DFT results

| compound | space group | method | result |
|---|---|---|---|
| Li2TlHgF8 | I-4m2 | r2SCAN | conduction-band density-of-states effective mass 22 mₑ; effective DOS N_c (T = 300 K) 2.7e+21 cm⁻³; energy distance to the next-lowest conduction band with the same spin orientation 3.03 eV; hole effective mass 2.1 mₑ; m_dh* 5.5 mₑ; hole effective density of states (Nv) at 300 K 3.2e+20 cm⁻³ |
| K3Na2ReO6 | C2/m | r2SCAN | conduction-band density-of-states effective mass 2.7 mₑ; effective DOS N_c (T = 300 K) 1.1e+20 cm⁻³; energy separation to the next conduction band 0.28 eV; hole effective mass 7.2 mₑ; m_dh* 11 mₑ; hole effective density of states (Nv) at 300 K 8.6e+20 cm⁻³ |
| NbIBr3 | Immm | r²SCAN+rVV10 | conduction-band density-of-states effective mass 3.2 mₑ; effective DOS N_c (T = 300 K) 1.5e+20 cm⁻³; energy separation to the next conduction band 0.28 eV; hole effective mass 5.1 mₑ; m_dh* 13 mₑ; hole effective density of states (Nv) at 300 K 1.1e+21 cm⁻³ |
| C6N3S2F8 | P-1 | r²SCAN+rVV10 | conduction-band density-of-states effective mass 5.0 mₑ; effective DOS N_c (T = 300 K) 2.8e+20 cm⁻³; energy separation to the next conduction band 0.83 eV; hole effective mass 4.8 mₑ; m_dh* 5.0 mₑ; hole effective density of states (Nv) at 300 K 2.8e+20 cm⁻³ |
| C6H12N2S2 | P21/c | r²SCAN+rVV10 | conduction-band density-of-states effective mass 4.8 mₑ; effective DOS N_c (T = 300 K) 2.6e+20 cm⁻³; energy separation to the next conduction band 0.00 eV; hole effective mass 2.2 mₑ; m_dh* 2.1 mₑ; hole effective density of states (Nv) at 300 K 7.8e+19 cm⁻³ |
| TlUOsO6 | Imma | r2SCAN | conduction-band density-of-states effective mass 8.3 mₑ; effective DOS N_c (T = 300 K) 6e+20 cm⁻³; energy distance to the next-lowest conduction band with the same spin orientation 0.00 eV; hole effective mass 1.1 mₑ; m_dh* 2.8 mₑ; hole effective density of states (Nv) at 300 K 1.2e+20 cm⁻³ |
| CsCaBiCl6 | P312 | r²SCAN+rVV10 | conduction-band density-of-states effective mass 2.0 mₑ; effective DOS N_c (T = 300 K) 6.9e+19 cm⁻³; energy separation to the next conduction band 0.28 eV; hole effective mass 16 mₑ; m_dh* 13 mₑ; hole effective density of states (Nv) at 300 K 1.2e+21 cm⁻³ |
| C14H13NO | Pc | r²SCAN+rVV10 | conduction-band density-of-states effective mass 2.3 mₑ; effective DOS N_c (T = 300 K) 8.6e+19 cm⁻³; energy separation to the next conduction band 0.10 eV; hole effective mass 9.2 mₑ; m_dh* 9.2 mₑ; hole effective density of states (Nv) at 300 K 7e+20 cm⁻³ |
| TmFeO3 | P63cm | r²SCAN+U | conduction-band density-of-states effective mass 16 mₑ; effective DOS N_c (T = 300 K) 1.7e+21 cm⁻³; energy distance to the next-lowest conduction band with the same spin orientation 0.00 eV; hole effective mass 3.8 mₑ; m_dh* 11 mₑ; hole effective density of states (Nv) at 300 K 8.9e+20 cm⁻³ |
| Sr2CrWO6 | P21/c | r²SCAN+U | conduction-band density-of-states effective mass 0.71 mₑ; effective DOS N_c (T = 300 K) 1.5e+19 cm⁻³; energy distance to the next-lowest conduction band with the same spin orientation 0.00 eV; absolute energy difference between the majority- and minority-spin conduction band edges 0.83 eV; hole effective mass 3.5 mₑ; m_dh* 3.4 mₑ |
| EuGdCuO4 | I4mm | r2SCAN | conduction-band density-of-states effective mass 2.6 mₑ; effective DOS N_c (T = 300 K) 1e+20 cm⁻³; energy distance to the next-lowest conduction band with the same spin orientation 0.22 eV; hole effective mass 0.79 mₑ; m_dh* 2.3 mₑ; hole effective density of states (Nv) at 300 K 8.9e+19 cm⁻³ |
| C4H10N4O2 | P-1 | r²SCAN+rVV10 | conduction-band density-of-states effective mass 1.6 mₑ; effective DOS N_c (T = 300 K) 5.3e+19 cm⁻³; energy separation to the next conduction band 0.28 eV; hole effective mass 7.0 mₑ; m_dh* 8.7 mₑ; hole effective density of states (Nv) at 300 K 6.4e+20 cm⁻³ |
| CaSF | I4/mmm | r2SCAN | conduction-band density-of-states effective mass 1.2 mₑ; effective DOS N_c (T = 300 K) 3.3e+19 cm⁻³; energy separation to the next conduction band 0.72 eV; hole effective mass 1.5 mₑ; m_dh* 5.5 mₑ; hole effective density of states (Nv) at 300 K 3.3e+20 cm⁻³ |
| C18H17NO3S | P-1 | r²SCAN+rVV10 | conduction-band density-of-states effective mass 6.3 mₑ; effective DOS N_c (T = 300 K) 3.9e+20 cm⁻³; energy separation to the next conduction band 0.01 eV; hole effective mass 7.1 mₑ; m_dh* 6.6 mₑ; hole effective density of states (Nv) at 300 K 4.2e+20 cm⁻³ |
| AgUBr5 | C2/c | r²SCAN+rVV10 | conduction-band density-of-states effective mass 19 mₑ; effective DOS N_c (T = 300 K) 2.1e+21 cm⁻³; energy distance to the next-lowest conduction band with the same spin orientation 0.00 eV; absolute energy difference between the majority- and minority-spin conduction band edges 0.78 eV; hole effective mass 6.1 mₑ; effective hole mass in the layer plane 4.3 mₑ |
| KYTiO4 | Pbcm | r2SCAN | conduction-band density-of-states effective mass 2.1 mₑ; effective DOS N_c (T = 300 K) 7.5e+19 cm⁻³; energy separation to the next conduction band 0.01 eV; hole effective mass 2.9 mₑ; m_dh* 4.1 mₑ; hole effective density of states (Nv) at 300 K 2.1e+20 cm⁻³ |
| KPrPdO3 | C2/m | r2SCAN | conduction-band density-of-states effective mass 2.4 mₑ; effective DOS N_c (T = 300 K) 9.5e+19 cm⁻³; energy separation to the next conduction band 0.09 eV; hole effective mass 3.2 mₑ; m_dh* 8.1 mₑ; hole effective density of states (Nv) at 300 K 5.8e+20 cm⁻³ |
| PbGaPuO5 | C2/c | r2SCAN | conduction-band density-of-states effective mass 17 mₑ; effective DOS N_c (T = 300 K) 1.8e+21 cm⁻³; energy distance to the next-lowest conduction band with the same spin orientation 0.00 eV; absolute energy difference between the majority- and minority-spin conduction band edges 0.43 eV; hole effective mass 4.8 mₑ; m_dh* 5.0 mₑ |
| Tl2CdCoF6 | P2/m | r²SCAN+U | conduction-band density-of-states effective mass 0.59 mₑ; effective DOS N_c (T = 300 K) 1.1e+19 cm⁻³; energy distance to the next-lowest conduction band with the same spin orientation 0.41 eV; hole effective mass 21 mₑ; m_dh* 11 mₑ; hole effective density of states (Nv) at 300 K 8.6e+20 cm⁻³ |
| iridarsenite (iridium diarsenide) | - | r2SCAN | conduction-band density-of-states effective mass 1.3 mₑ; effective DOS N_c (T = 300 K) 3.8e+19 cm⁻³; energy separation to the next conduction band 0.88 eV; hole effective mass 0.39 mₑ; m_dh* 1.0 mₑ; hole effective density of states (Nv) at 300 K 2.6e+19 cm⁻³ |
| SrCeAg2Br8 | P-1 | r²SCAN+rVV10 | conduction-band density-of-states effective mass 32 mₑ; effective DOS N_c (T = 300 K) 4.6e+21 cm⁻³; energy separation to the next conduction band 0.09 eV; hole effective mass 2.7 mₑ; m_dh* 4.4 mₑ; hole effective density of states (Nv) at 300 K 2.3e+20 cm⁻³ |
| Ba3Bi2O8 | R-3m | r2SCAN | conduction-band density-of-states effective mass 0.39 mₑ; effective DOS N_c (T = 300 K) 6.1e+18 cm⁻³; energy separation to the next conduction band 0.48 eV; hole effective mass 1.6 mₑ; m_dh* 2.2 mₑ; hole effective density of states (Nv) at 300 K 8.4e+19 cm⁻³ |
| RbSrTiCl6 | Cc | r²SCAN+U+rVV10 | conduction-band density-of-states effective mass 10 mₑ; effective DOS N_c (T = 300 K) 7.9e+20 cm⁻³; energy distance to the next-lowest conduction band with the same spin orientation 0.00 eV; absolute energy difference between the majority- and minority-spin conduction band edges 0.63 eV; hole effective mass 13 mₑ; m_dh* 5.1 mₑ |
| Rb2TiSe3 | P-1 | r²SCAN+rVV10 | conduction-band density-of-states effective mass 8.7 mₑ; effective DOS N_c (T = 300 K) 6.5e+20 cm⁻³; energy separation to the next conduction band 0.72 eV; hole effective mass 3.7 mₑ; m_dh* 6.1 mₑ; hole effective density of states (Nv) at 300 K 3.7e+20 cm⁻³ |
| LiTl2NpSe4 | P2/m | r²SCAN+rVV10 | conduction-band density-of-states effective mass 1.3 mₑ; effective DOS N_c (T = 300 K) 3.8e+19 cm⁻³; energy distance to the next-lowest conduction band with the same spin orientation 0.12 eV; hole effective mass 2.4 mₑ; m_dh* 6.4 mₑ; hole effective density of states (Nv) at 300 K 4.1e+20 cm⁻³ |
| copper(II) metaphosphate (CuP2O6) | C2/c | r2SCAN | conduction-band density-of-states effective mass 27 mₑ; effective DOS N_c (T = 300 K) 3.5e+21 cm⁻³; energy distance to the next-lowest conduction band with the same spin orientation 3.05 eV; hole effective mass 11 mₑ; m_dh* 15 mₑ; hole effective density of states (Nv) at 300 K 1.5e+21 cm⁻³ |
| Sr2Ge2S5 | P21/c | r2SCAN | conduction-band density-of-states effective mass 1.6 mₑ; effective DOS N_c (T = 300 K) 5.1e+19 cm⁻³; energy separation to the next conduction band 0.00 eV; hole effective mass 1.7 mₑ; m_dh* 3.0 mₑ; hole effective density of states (Nv) at 300 K 1.3e+20 cm⁻³ |
| Sm(CN2)Cl | P21/m | r2SCAN | conduction-band density-of-states effective mass 1.5 mₑ; effective DOS N_c (T = 300 K) 4.6e+19 cm⁻³; energy separation to the next conduction band 0.69 eV; hole effective mass 3.0 mₑ; m_dh* 6.0 mₑ; hole effective density of states (Nv) at 300 K 3.7e+20 cm⁻³ |
| C8H9F8N4NiP | P4/nmm | r²SCAN+rVV10 | conduction-band density-of-states effective mass 4.9 mₑ; effective DOS N_c (T = 300 K) 2.7e+20 cm⁻³; energy distance to the next-lowest conduction band with the same spin orientation 0.00 eV; hole effective mass 23 mₑ; m_dh* 16 mₑ; hole effective density of states (Nv) at 300 K 1.6e+21 cm⁻³ |
| LiAlPo2 | I-42d | r²SCAN+rVV10 | conduction-band density-of-states effective mass 0.15 mₑ; effective DOS N_c (T = 300 K) 1.5e+18 cm⁻³; energy separation to the next conduction band 0.43 eV; hole effective mass 0.54 mₑ; m_dh* 0.55 mₑ; hole effective density of states (Nv) at 300 K 1e+19 cm⁻³ |
| dicesium plutonium hexachloride (Cs2PuCl6) | P-3m1 | r²SCAN+rVV10 | conduction-band density-of-states effective mass 11 mₑ; effective DOS N_c (T = 300 K) 9.7e+20 cm⁻³; energy distance to the next-lowest conduction band with the same spin orientation 0.13 eV; absolute energy difference between the majority- and minority-spin conduction band edges 1.06 eV; hole effective mass 4.3 mₑ; m_dh* 4.9 mₑ |
| RbAgAl2Br8 | P-3 | r²SCAN+rVV10 | conduction-band density-of-states effective mass 0.36 mₑ; effective DOS N_c (T = 300 K) 5.4e+18 cm⁻³; energy separation to the next conduction band 1.43 eV; hole effective mass 4.2 mₑ; m_dh* 9.0 mₑ; hole effective density of states (Nv) at 300 K 6.7e+20 cm⁻³ |